Computed values

According to r2SCAN, Zr2BC (space group Cmcm, orthorhombic) has a formation energy of -0.89 eV atom⁻¹.

At the r2SCAN level, La3Ir3Ga (space group Cmcm, orthorhombic) shows a C11 of 149 GPa, a C12 of 98.0 GPa, a C13 of 89.7 GPa, a C22 of 116 GPa, a C23 of 93.5 GPa and a C33 of 114 GPa.

At the r2SCAN+U level, CoInF5 (space group C2/c, monoclinic) shows a mean Co spin moment together with the spin it induces in its surroundings of 3 μB.

According to r2SCAN, Sc2Rh12P7 (space group P-6) has an unscreened Drude plasma frequency ħω_p of 2.23 eV, a smallest principal Drude plasma energy ħω_p of 1.85 eV, a position of the lowest plasmon resonance of 21.40 eV, a solar absorptivity of the opaque material of 48 %, a daylight transmittance of a 10 nm film of 22 % and a width of the photon-energy range with hyperbolic dispersion of 0.00 eV.

According to r2SCAN, Sc2RuCuGa4 (space group Amm2, orthorhombic) has a scandium 3d occupation number per atom of 1.8, a centroid of the occupied Sc 3d PDOS (EF = 0) of -1.93 eV, a ruthenium 4d occupation number per atom of 7.5, a centroid of the occupied Ru 4d PDOS (EF = 0) of -2.08 eV, a copper 3d occupation number per atom of 9.6 and a centroid of the occupied Cu 3d PDOS (EF = 0) of -3.66 eV.

At the r2SCAN level, CaLa3Pd12 (space group P4/mmm, tetragonal) shows a spectral reflectance R(λ) at 450 nm of 47 %, a spectral reflectance R(λ) at 550 nm of 49 %, a spectral reflectance R(λ) at 633 nm of 47 % and a spectral reflectance R(λ) at 650 nm of 46 %.

According to r2SCAN, V6Mn5Ga (space group Immm) has a V 3d projected DOS at the Fermi level (states/eV per V atom) of 0.95, a Mn 3d projected DOS at the Fermi level (states/eV per Mn atom) of 0.33, a Ga 4s projected DOS at the Fermi level (states/eV per Ga atom) of 0.031 and a Ga 4p projected DOS at the Fermi level (states/eV per Ga atom) of 0.27.

According to r2SCAN, CsZnTiOF5 (space group Imma, orthorhombic) has a Ti–O nearest-neighbor distance of 1.86 Å, a Ti–F nearest-neighbor distance of 1.93 Å, a Zn–F nearest-neighbor distance of 1.98 Å and a Cs–F nearest-neighbor distance of 3.11 Å.

At the r2SCAN level, Ta3Mo2 (space group R-3m, rhombohedral) shows a mean atomic volume of 16.9 Å³/atom.

At the r2SCAN level, YZn3Si (space group I4mm, tetragonal) shows an avg. Bader charge (Y) of 1.67 e, an avg. Bader charge (Zn) of -0.23 e and an avg. Bader charge (Si) of -0.97 e.

At the r2SCAN level, Mg3Au4 (space group R-3, rhombohedral) shows a mean atomic volume of 17.5 Å³/atom.

According to r2SCAN, NbPd8Cu2 (space group C2/m) has a Nb 4d projected DOS at the Fermi level (states/eV per Nb atom) of 0.92, a Pd 4d projected DOS at the Fermi level (states/eV per Pd atom) of 0.27 and a Cu 3d projected DOS at the Fermi level (states/eV per Cu atom) of 0.14.

At the r2SCAN level, Lu5Pt3 (space group P63/mcm) shows a mean atomic volume of 22.1 Å³/atom.

According to r2SCAN+rVV10, Np2H2BrCl3 (space group Pm, monoclinic) has a mh* along b of 4.4 m_e.

According to r2SCAN, AgTiS2 (space group P63/mmc, hexagonal) has a shear modulus μ of 25.4 GPa, an E of 68.8 GPa, a Poisson's ratio of 0.35, a mass density of 4.74 g/cc, a bulk modulus of elasticity of 72.1 GPa and a universal anisotropy index (5G_V/GR + KV/KR − 6) of 7.1.

At the r2SCAN+rVV10 shifted to the HSE06 gap level, Cs2(OH)Br (space group P21/m, monoclinic) shows a direct absorption edge (α = 1 μm⁻¹) of 5.31 eV, a calculated offset of the absorption onset above the band gap of 0.32 eV, a direct absorption edge (α = 10 μm⁻¹) of 6.24 eV, a direct absorption coefficient at 589 nm of 0.00 per μm and a photovoltaic efficiency limit of a 0.5 μm film from direct optical transitions of 0.0 %.